First-principles data

compound	case	method	remark	result
N on O's site near the interface of amorphous Al2O3 on amorphous InGa3Zn2O8	1.8 Å into the amorphous Al2O3 from interface 1, at a site bonded to 2 Al + 1 Ga	r²SCAN	one site in one model; the glass itself may hold the carrier; includes a wider rearrangement of the stack; the same calculation in HSE06 missed its lab check	transition level above valence band of amorphous InGa3Zn2O8 (+2/+1) 0.88 eV
gaseous Co(CF3)(CO)3⁺	doublet, cation of: tricarbonyl(trifluoromethyl)cobalt	ωB97X-D3(BJ)	-	highest Hirshfeld spin population on one carbonyl ligand 0.00
single interstitial Rh atom in a-Ga2O3	+3 charge state, Fermi level at the middle of the gap, averaged over supercells using the most stable site in each	DD-PBE0 on r2SCAN geometries	not checked against measurements; a learned potential made the glass	solution energy (against a free Rh atom) -4.63 eV
gas-phase reaction Sc(C5Me5)3 → Sc(C5Me5)2 + C5Me5	-	a collision-limit estimate on ωB97M-V//PBE0-D3(BJ)	not checked against measurements	log10 of an upper bound on the high-pressure rate constant in s⁻¹ (200 °C) 6.9; log10 of an upper bound on the high-pressure rate constant in s⁻¹ (300 °C) 9.6; log10 of an upper bound on the high-pressure rate constant in s⁻¹ (400 °C) 11.5
Rh(CH2CHCHCH2)Cp adsorbed on Rh(100)	-	r2SCAN+rVV10//rev-vdW-DF2	the same calculation in rev-vdW-DF2 missed its lab check on binding energies; an adsorbate's ring lies on the surface, and has nearly left its metal	harmonic free energy of adsorption at 10 Pa (200 °C) -3.37 eV; harmonic free energy of adsorption at 10 Pa (300 °C) -3.08 eV; harmonic free energy of adsorption at 10 Pa (400 °C) -2.80 eV
β-Si3N4 (0001) facet functionalized with OH at 6.0/nm² and NH at 6.0/nm²	N atom (in C12H33HfN4; bonded to H, 2 C and Hf) of reacted Hf(NEtMe)4 (turned into C12H33HfN4 (with H from the slab, on O)), surface coverage 0.67 nm⁻²	HSE06 ΔSCF on r2SCAN+rVV10 geometries	its lab check passed, but had no case like this; the surface is metastable, as it has a lower form; other products may be lower	core-level N 1s binding energy (from the vacuum level of the adsorbate-free surface, calibrated to one measured line) 405.61 eV; core-level N 1s binding-energy shift (relative to the substrate's own line) 2.70 eV
amorphous HfO2 capacitor with Ti3AlC(001) electrodes	O atom (bonded to 3 Hf at 2.03 to 2.29 Å; 3.3 Å from the defect's centre; 4.4 Å into the amorphous HfO2 from the electrode's outer plane) at interstitial O (1.8 Å into the amorphous HfO2 from the electrode's outer plane) in a stack	r2SCAN ΔSCF	atoms' shifts narrowly missed their lab check; one small model of the interface; the stack's own moments are left out; the shift's zero is unsure by a few tenths of an eV	core-level O 1s binding-energy shift (relative to the mean line 3 to 5.5 Å from the metal in the amorphous HfO2 without the defect) 0.24 eV
ZrF4(-111) in the β phase	reaction Zr(HCOO)2* + F* + HCOOH(g) → Zr(HCOO)3* + HF(g) at a top Zr atom (originally bonded to 6 F), 1.80 nm² surface cell	RPBE//r2SCAN+rVV10	not checked against measurements	reaction energy of the ligand's uptake 0.43 eV
SiO2(101) (α-cristobalite, 4.9 F nm⁻²)	surface F atom (bonded to Si, and to Ta of the adsorbate; 0.5 Å below the adsorbate-free surface's top heavy atom) beside intact adsorbed TaCl5, surface coverage 0.61 nm⁻²	r2SCAN on r2SCAN+rVV10 geometries	-	Bader charge of F (ground state) -0.86 e; Bader charge of F (with the core hole, counting its charge) -0.06 e
H-Ge(110) surface with each top Ge atom singly terminated	etch step (*Ge)(*GeH)2Ge• + NF3(g) → (*Ge)(*GeH)2GeF + NF2(g) (the dangling bond taking F from NF3), 1.36 nm² surface cell	HSE06-D3(BJ)//r2SCAN+rVV10	this method missed its lab check on barriers; semilocal DFT tends to lower or remove radicals' barriers	activation barrier (from the adsorbed state) 0.28 eV; transition-state energy (relative to the separated reactants) 0.16 eV; reverse barrier (from the adsorbed products) 2.58 eV; overall barrier (largest rise from any state to a later one, desorption included) 0.28 eV
cyclo[CH2CH2CH2CH2CH2](ads) → cyclo[CH2CH2CH2CH2CH](ads) + H(ads) over Al-terminated NiAl (100)	-	r2SCAN+rVV10//rev-vdW-DF2	not checked against measurements	reaction energy (each species adsorbed separately) -0.71 eV
rutile (titanium dioxide)	H–vacancy complex (H_i–v_Ti), charge -3, Cs symmetry, local vibrational mode: the highest of 2, mainly a stretch of O-H	RPBE at r2SCAN's lattice	the perfect host has unstable modes in r2SCAN	harmonic wavenumber 3539 cm-1